Simulation summary

Crystal; Symmetry; System; Method; Remark; Ionization potential (IP) [eV]
ordered Sn0.75Ge0.25SSe; #6; freestanding sheet, 2 layers; HSEsol; -; 6.5
ordered Sb2SSe0.5Te1.5; #8; freestanding sheet, 1 layer; HISS+SOC; doubtful; 6.3
Bi2Sb2Ga2Te9; #12; freestanding sheet, 2 layers; r2SCAN+rVV10; -; 5.0
(100)-oriented RaAgSF surface; #129; 8.6 Å film; DFT-PBEsol; -; 4.1
Zn2GaNO2; Cmc21; (100) surface, 14.4 Å film; vdW-DF3-opt1; -; 5.8
Zr2Sn3S7Se3; #8; freestanding sheet, 2 layers; HISS; -; 7.1
Lu2ZrO5; -; (001) film, about 11 Å thick (on the ordered crystal's own axes), with Sc for the outermost Lu; DFT-HSE06; -; 6.2
magnesium cadmium chloride (MgCd2Cl6); -; neutral V_Cl center (next to 3 Cd) in a sheet, 27-atom cell; DFT (LDA); doubtful; 5.5
(100)-oriented ordered AlP0.6Sb0.4 surface; #44; 8.1 Å film; r2SCAN+rVV10; -; 5.6
rubidium gallium iodide (Rb4GaI5); #79; (100) slab, 22.5 Å film; DFT-r2SCAN; -; 5.2
palladium zinc oxide (Pd3Zn2O8); #12; (110) slab, 10.0 Å film; HISS; -; 8.2
(110)-oriented zinc blende boron phosphide surface; #216; 14.4 Å film; r2SCAN+rVV10; -; 5.7
hexagonal YH3O3; P63/m; (10-10) surface, 10.8 Å film; N12-SX; -; 6.7
SrPSe3; P21/c; (100) surface, 11.5 Å film; DFT-r2SCAN; -; 5.6
(311)-oriented antifluorite magnesium silicide surface; -; 11.4 Å film; DFT-r2SCAN; -; 3.7
tin diselenide (SnSe2); #166; freestanding sheet, 2 layers; PBEsol+D3(BJ); -; 5.9
(010)-oriented ordered PbS0.2Se0.6Te0.2 surface; #8; 6.5 Å film; HISS; -; 5.1
(010)-oriented LuHOSe surface; #11; 7.8 Å film; DFT-r2SCAN; -; 5.2
(100)-oriented KNaCdSnS4 surface; #82; 17.4 Å film; r2SCAN+rVV10; -; 6.4
cesium sodium telluride (CsNaTe); #129; (100) slab, 10.5 Å film; r2SCAN+D4; -; 3.7
ordered GeSe0.125S0.375Te0.5; -; freestanding sheet; DFT (LDA); doubtful; 4.4
BiSb3Se4Te2; #8; freestanding sheet, 3 layers; DFT (LDA); doubtful; 5.5
In2Ga3PSb4; R3m; (11-20) surface, 8.7 Å film; DFT-HSE06; -; 5.0
francium iridium fluoride (Fr3IrF6); #225; (110) slab, 10.2 Å film; DFT-r2SCAN; -; 3.7